We ran r2SCAN+rVV10 on the (110) Pd₆B surface (space group C2/c, #15) and found that its surface energy is 2.03 J/m².
When Sr₁₀PbBi₄HfO₂₄ (space group P-1, #2) is calculated with DFT (r2SCAN), the volume is 15.1 Å³ per atom.
When CaSb₂O₄ (space group P4₂/mbc, #135) is calculated with DFT (r2SCAN), the density is 4.41 g/cm³, the energy above competing phases is 52 meV/atom and the cohesive energy is 4.62 eV/atom.
When chalcopyrite copper aluminum disulfide is calculated with hybrid DFT (HSE06), the calculated least direct gap is 3.15 eV and the density is 3.44 g/cm³. Measurements on CuAlS2 (I-42d) find a band gap of 3.5 eV (chalcopyrite, direct) and a density of 3.47 g/cm³ (chalcopyrite).
We ran a search for surface states (r2SCAN) on Zn₂Be₃Ge₂Si₃N₁₀ (space group Pmc2₁, #26) and found that its calculated part of the gap that surface states fill is 0.16 eV, its calculated reach of filled surface states into the gap is 0.11 eV and its calculated reach of empty surface states into the gap is 0.05 eV.
We ran DFT (r2SCAN) on Ba2LaSi2O2N2F5 (space group I-4) and found that its energy of formation is -3.13 eV per atom.
We ran DFT (r2SCAN) on Hg3Zn2Be5Te10 (space group I-42d) and found that its net moment is 0.00 μB per atom.
When FeVSi22O48 (space group P1) is calculated with DFT (r2SCAN) (remark: the magnetic order is undecided), the largest atomic moment is 3.66 μB, the magnetisation is 0.06 T and the lead of parallel spins over the best other order is 0.0 meV per magnetic atom.
We ran DFT (r2SCAN) on Ba2La3As2S3 (space group I4/mmm) and found that its surface energy of the lowest termination of the easiest face is 0.30 J/m² and its work function of the lowest termination of the easiest face is 1.52 eV.
When BaPr₂Lu₂O₇ (space group P2₁, #4) is calculated with DFT (r2SCAN), the hole mass in the heaviest direction is 22.23 mₑ, the holes' distance to the next band at their edge is 0.07 eV, the holes' least distance to the next band, among the states near their edge is 0.02 eV and the distance from the holes' edge to the other spin's is 0.00 eV.
When Y₂C₂Sb (space group C2/m, #12) is calculated with r2SCAN+rVV10, the energy of formation is -0.71 eV per atom.
When Lu₃Co (space group Pnma, #62) is calculated with DFT (r2SCAN), the shear modulus is 23 GPa and the Young's modulus is 61 GPa.
When V₃F₁₄ (space group I4/m, #87) is calculated with r2SCAN+rVV10, the volume is 14.0 Å³ per atom.
When Ta₁₁Pd₂₀Hg₈ (space group Cm, #8) is calculated with r2SCAN+rVV10, the volume is 17.3 Å³ per atom.
When hexagonal molybdenum ditelluride is calculated with the study of doping limits (r2SCAN+rVV10, against HSE06's band edges), the p-type doping limit above the valence-band top is -1.19 eV and the n-type doping limit below the conduction-band bottom is -0.86 eV.
When BaCu (space group Cmcm, #63) is calculated with a learned potential, on a structure that the potential relaxed and DFT didn't, the volume by a learned potential, on a structure that it relaxed and DFT didn't is 31.90 Å³ per atom, the formation energy by a learned potential, on a structure that it relaxed and DFT didn't is -0.010 eV per atom and the energy above rivals by a learned potential, on a structure that it relaxed and DFT didn't is 34 meV per atom.
We ran RPBE on the (100) Ba₄ZnO surface (space group Cmcm, #63) and found that its adsorption energy of N by RPBE is -1.01 eV.
When the (010) Al₅As₃S₃ surface (space group Pc, #7) is calculated with r2SCAN+rVV10, the ionization potential is 6.03 eV.
We ran DFT (r2SCAN) on Ti₆Al₂Ge₄C₃ (space group C2/c, #15) and found that its energy of formation is -0.65 eV per atom.
When SrLaMgPN₄ (space group I-4, #82) is calculated with hybrid DFT (HSE06), the energy of formation is -1.02 eV per atom.
We ran r2SCAN, with faces that a learned potential relaxed and DFT didn't on K₂NaNbF₆ (space group I4/m, #87) and found that its formation energy of a 5 nm particle, from slabs that a learned potential relaxed and DFT didn't is -3.014 eV per atom.
We ran hybrid DFT (HSE06) on Ga23TaB8N32 (space group P1) and found that its calculated band gap is 0.85 eV.
We ran r2SCAN+rVV10 on CeThO4 (space group P-3m1) and found that its energy of formation is -3.96 eV per atom.
When the (11-23) MgInO₂ surface (space group R-3m, #166) is calculated with r2SCAN+U (remark: perhaps lowered by a distortion), the surface energy is 0.10 J/m².